DFT results

Crystal & Symmetry & Theory & Remark & ΔE_f [eV/atom] \\
\hline
HfMo3Se2Te6 & P3m1, no. 156 & r2SCAN+rVV10 & - & -0.5 \\
Sr3Bi2Se6 & R-3m & r2SCAN+rVV10 & doubtful: it includes the strain energy of another functional's geometry & -1.5 \\
Ti5NbRu6 & Immm, no. 71 & r2SCAN meta-GGA & - & -0.8 \\
UPt2Si2 & P4/nmm & HSE06 hybrid DFT & doubtful: it includes the strain energy of another functional's geometry & -1.2 \\
CoRuNi4Zn2C2 & I4/mmm, no. 139 & rMS-RPBEl & - & 0.0 \\
Sc4RhCu2In & R-3m, no. 166 & DFT (PBEsol) & - & -0.5 \\
Ti2TaMo5 & P42/mmc & OFR2 & doubtful: it includes the strain energy of another functional's geometry & -0.1 \\
LaAg2GeSb & P4/nmm, no. 129 & MACE-MPA-0 (machine-learned potential) & - & -0.5 \\